Calculations on a C atom (bonded to 3 H and N; C-N 1.45 Å) of intact adsorbed Mo(NMe2)4 on clean Mo(110) (adsorbate coverage of 0.89 per nm²) with RPBE ΔSCF on r2SCAN+rVV10 geometries (remark: its lab check passed, but had no case like this; partly dissociated, with a bond stretched by over 18%; the hole is probably overscreened in this small cell; a charge-transfer final state, so the main line may lie higher) yield a C 1s BE (vs. EF, one-point calibration to experiment) of 286.33 eV. Calculations on a C atom (in C4H9O2Sb; bonded to H, O and C) of the adsorbed product of the step O-Sb(OEt)2* + H → O-Sb(OEt)(OCHMe)* + H2 (earlier: Sb(OEt)3 binds at O-H and loses OEt as EtOH) on α-cristobalite SiO2(101) with 4.9 single silanols per nm² (coverage 0.61 per nm²) with PBEsol ΔSCF on r2SCAN+rVV10 geometries (remark: its lab check passed, but had no case like this; the product may have lower forms; less sure, as electrons probably drifted into a level that the hole pulls down; about the mean of a spin-split line) yield a C 1s core-level binding energy (CLBE, from the surface's pre-adsorption vacuum level, aligned to one measured peak) of 291.23 eV. With HSE06 ΔSCF on r2SCAN+rVV10 geometries, we obtain for a C atom (in C4H10AlO; bonded to H, O and 2 C) of the adsorbed product of the step AlMe2(OiPr) → AlMe(OiPr)* + Me* on pristine wurtzite ZnO(10-10) (adsorbate coverage of 0.75 per nm²) (remark: its lab check passed, but had no case like this; the product may have lower forms) a C 1s core-level binding energy (CLBE, from the surface's pre-adsorption vacuum level, aligned to one measured peak) of 291.65 eV. Calculations on a C atom (in C9H24N3Zr; bonded to 2 H, N and C; one of 3 alike) of the adsorbed product of the step O-H* + Zr(NEtMe)4 → O-Zr(NEtMe)3* + HNEtMe on hydroxylated α-Al2O3(0001) surface with 15.3 bridging OH groups per nm² (adsorbate coverage of 0.73 per nm²) with PBEsol ΔSCF on r2SCAN+rVV10 geometries (remark: its lab check passed, but had no case like this; the product may have lower forms) yield a C 1s core-level binding energy (CLBE, from the surface's pre-adsorption vacuum level, aligned to one measured peak) of 289.38 eV. Calculations on a C atom (bonded to 3 H and N; C-N 1.44 Å; one of 7 alike) of intact adsorbed Sn(NMe2)4 on clean monoclinic HfO2(-111) surface (adsorbate coverage of 0.76 per nm²) with HSE06 ΔSCF on r2SCAN+rVV10 geometries (remark: its lab check passed, but had no case like this) yield a C 1s core-level binding energy (CLBE, from the surface's pre-adsorption vacuum level, aligned to one measured peak) of 290.19 eV. Calculations on a C atom (in C6H18N3Ti; bonded to 3 H and N; one of 6 alike) of the adsorbed product of the step Ti(NMe2)4 → Ti(NMe2)3* + NMe2* on bare Cu(100) (coverage 0.99 per nm²) with PBEsol ΔSCF on r2SCAN+rVV10 geometries (remark: its lab check passed, but had no case like this; the product may have lower forms; the hole is probably overscreened in this small cell; a charge-transfer final state, so the main line may lie higher) yield a C 1s BE (vs. EF, one-point calibration to experiment) of 286.13 eV. With r2SCAN ΔSCF on r2SCAN+rVV10 geometries, we obtain for a C atom (bonded to H and 2 C; one of 2 alike) of intact adsorbed CoCp2 on clean Co(0001) (adsorbate coverage of 1.19 per nm²) (remark: its lab check passed, but had no case like this; partly dissociated, with a bond stretched by over 18%; at best metastable, as a reacted form is lower) a C 1s BE (vs. EF, one-point calibration to experiment) of 284.12 eV. Calculations on a C atom (in C3H7Cl2Si; bonded to 2 H and 2 C) of reacted Si(nPr)Cl3 (split into C3H7Cl2Si (on Cu and O) and Cl (on Cu)) on bare Cu2O(111) (coverage 0.81 per nm²) with PBEsol ΔSCF on r2SCAN+rVV10 geometries (remark: its lab check passed, but had no case like this; another termination may be more stable; the surface is metastable, as it has a lower form; includes a rearrangement of the slab; other products may be lower) yield a C 1s core-level binding energy (CLBE, from the surface's pre-adsorption vacuum level, aligned to one measured peak) of 290.40 eV.